- K$_2$NaNbSe$_4$ (space group I-42m): HISS calculated E$_g$^dir 2.711 eV, directionally averaged hole effective mass (harmonic mean) 0.867 m₀
- AgZn5 (space group P-62m), neutral Zn-on-Ag antisite, 36-atom cell: HSE06 (remark: doubtful) electronic density of states near the Fermi level (within about 0.4 eV) 0.171 states/eV per atom
- In$_4$AlP$_3$Sb$_2$ (space group I-4m2), Ga dopant on an In site (next to 4 P), substituted fraction x = 1/12: PET-OMat-S (machine-learned potential) substitution energy E$_{sub}$ -0.14 eV
- TiSn2S6, V substituting for Sn in a sheet, 25% V: r2SCAN E$_{vac}$ − E$_{VBM}$ 6.37 eV
- ZnTe (space group P6$_3$mc), (10-10) face, 11.1-Å-thick slab: r2SCAN mean nearest-neighbour distance 2.583 Å, z$_{max}$ − z$_{min}$ of the slab's atomic positions 10.46 Å, minimum distance between any two atoms 2.482 Å
- Ta$_3$Si$_5$C$_8$ (space group Pm), Ga dopant on a Si site (site 4 of 5), substituted fraction x = 1/10: r2SCAN substitution energy E$_{sub}$ 0.23 eV
- AuCuSi (space group F-43m), (110) face, 4.0-Å-thick slab: r2SCAN+rVV10+SOC workfunction 4.68 eV
- Ca$_2$RuGa$_3$ (space group P6$_3$/mmc), (10-10) face, 9.5-Å-thick slab: HSE06 calculated energy band gap 0.00 eV
- Zn26Cd (space group C2/m): r2SCAN+D3(BJ)+SOC electronic density of states near the Fermi level (within about 0.4 eV) 0.191 states/eV per atom
- Ca$_3$Ag$_8$Ga (space group Cm), neutral Ca vacancy (next to 12 Ag, 3 Ca and 1 Ga), 36-atom host supercell, chemical potentials taken from the elemental phases: r2SCAN+SOC (remark: doubtful: it includes the strain energy of another functional's geometry) E$_{form}$ 1.54 eV
- Ba3Au4Cu2 (space group C2/m), (001) surface, 8.7 Å film: r2SCAN mean nearest-neighbour distance 2.816 Å, z$_{max}$ − z$_{min}$ of the slab's atomic positions 6.386 Å, minimum distance between any two atoms 2.566 Å
- CsLu2Br7 (space group Cmmm): HSE06 calculated energy band gap 4.34 eV